GGA-PBEsol predicts that RhCo<sub>7</sub> [C2/m] (ε = +2% along [001], all other strain components zero) has a density of states within about 0.2 eV of the Fermi energy of 1.238 states/eV per atom, an electron spin polarization in an energy window around E<sub>F</sub> of -62.83 %, a highest spin moment of any atom of 1.748 Bohr magnetons, a total energy per atom referenced to zero strain of 5.144 meV/atom and a uniaxial stress (tension positive) of 7.712 GPa.
WC predicts that La<sub>2</sub>CoSiO<sub>6</sub> [P4/mmm] has a density of states within about 0.2 eV of the Fermi energy of 0.264 states/eV per atom, an electron spin polarization in an energy window around E<sub>F</sub> of -68.84 % and a highest spin moment of any atom of 1.487 Bohr magnetons.
GGA-PBEsol gives YZnIn [Imma] (uniaxial strain ∥ [010]: -1.5%) a density of states within about 0.2 eV of the Fermi energy of 0.838 states/eV per atom.
LDA gives Pb2Ge2Se3Te3 [Cm] (+4.5% uniaxial strain along [010], other dimensions held) a density of states within about 0.2 eV of the Fermi energy of 0.567 states/eV per atom, a total energy per atom referenced to zero strain of 14.46 meV/atom and a uniaxial stress (tension positive) of 3.576 GPa.